Simulation summary

We ran HSE on tetragonal Hf2RuNiBi2 in I-42d and found that its formation enthalpy is -0.54 eV atom⁻¹. We ran GGA-PBEsol on cubic Ca2AlNbO6 in Fm-3m and found that its formation enthalpy is -3.09 eV atom⁻¹.